Computed values

* MgCd2Hg2Se5 (Imm2): DFT (r2SCAN) formation energy per atom -0.70 eV/atom
* Cu3Au-type Cu$_{3}$Pd: DFT (LDA) formation energy per atom -0.09 eV/atom